## Y,Sc-codoped polar orthorhombic (Pca2_1) ZrO2 with Y on 6.25% and Sc on 6.25% of the cation sites and compensating vacancies on 3.12% of the O sites, stress-free, one quasi-random Zr28Y2Sc2O62 cell
r²SCAN+rVV10 results
remark: not checked against measurements; a more distorted form of the stress-free polar phase is lower
lattice constant a: 5.263 Å
unit-cell edge b: 5.075 Å
c-axis length: 5.121 Å

## otherwise clean Si(001)-2×1, with its top layer of Ge, reaction SiH2* → SiH* + H* (decomposition of an adsorbed fragment; the group's H moves to a surface Ge atom that is two bonds from its site) bridging the two atoms of one dimer (Ge and Ge), 2.36 nm² cell
r²SCAN+rVV10 results
remark: not checked against measurements; the path was followed in a higher electronic state
reaction energy (ΔE_rxn): 0.49 eV